[HSE06 hybrid DFT] Fe3AlInSi3 (P-1), +2% biaxial strain in the (001) plane: distance from iron to the furthest atom in its first coordination sphere = 2.877 Å, ε_⊥ (normal to the (001) plane) = -1.131 %
[r²SCAN+D3(BJ)] TeSe3O8 (Pm), -1% uniaxial strain along [010]: threshold energy for strong absorption (10 per micrometer) = 4.346 eV, reflectivity R(λ = 589 nm) = 14.23 %, n at 589 nm = 2.212, optical extinction coefficient at a wavelength of 589 nm = 0.000, n at 193 nm = 2.259, optical extinction coefficient at a wavelength of 193 nm = 1.464